Calculated properties

Compound  Symmetry  Method  Result
vacancy-ordered double perovskite Cs2SnCl6  Fm-3m  optB86b-vdW  density 3.62 g/cm³; energy above competing phases -91 meV/atom
KCuSe  P63/mmc  r²SCAN+rVV10  density 4.27 g/cm³; cohesive energy 3.39 eV/atom
thallium chromium fluoride (TlCrF4)  P4/mbm  r²SCAN+U  density 6.18 g/cm³; energy above competing phases 10 meV/atom
cesium cobalt iron oxide (CsCoFeO4)  P31c  r²SCAN+U  density 4.05 g/cm³; energy above competing phases 42 meV/atom
chromium titanium osmium oxide (CrTiOsO6)  P4_2nm  r²SCAN+U  density 6.81 g/cm³
TlSrHfTaO6  F-43m  r²SCAN  density 9.11 g/cm³; energy above competing phases 38 meV/atom; cohesive energy 6.56 eV/atom
manganese titanium oxide (Mn2TiO6)  Pm  r²SCAN+rVV10  density 4.69 g/cm³; energy above competing phases 34 meV/atom; cohesive energy 5.69 eV/atom
Zr-Nb-Co-Sn compound ZrNbCo2Sn2  P-4m2  GGA-PBEsol  density 8.36 g/cm³; states at Fermi level 1.38 per eV per atom